* Ti₄Nb₃Al₉ (P4/mmm, #123), neutral aluminum-site vacancy (next to 8 Al and 4 Ti), 32-atom host supercell: r2SCAN (remark: doubtful: the average over energy may be far from the value at the Fermi level itself, and can even change the other way) density of states within about 0.4 eV of the Fermi level 0.596 states/eV per atom